| Formula | System | Theory | Remark | ν̃_harm [cm⁻¹] |
|---|---|---|---|---|
| α-cristobalite SiO2(101) with a single-silanol density of 4.9 nm⁻² | band of the torsion of OH bonded to Si (one mode per cell) at the reacting site after the step O-H* + SiMe3(OMe) → O-SiMe2(OMe)* + CH4, cell area 1.6 nm² | PBEsol | such values missed their lab check in r2SCAN+rVV10; the product may have lower forms; less sure, as it couples to atoms that were held | 634 |